Simulation summary

regular Si-Si bond with added H and OH near the interface of SiO2 on Si0.5Ge0.5(001) strained to Si, located in Si$_{0.5}$Ge$_{0.5}$, interface 1 at a distance of 1.6 Å / TASK (remark: one site in one model; one charge is only metastable; a lower structure may be missing; its rebonding leaves an atom further out short of a bond; its depth differs with its charge; the same calculation in HSE06 missed its lab check) / energy of the +2/+1 transition level relative to the valence-band edge of Si$_{0.5}$Ge$_{0.5}$: -0.72 eV / energy of the +1/0 transition level relative to the valence-band edge of Si$_{0.5}$Ge$_{0.5}$: -0.85 eV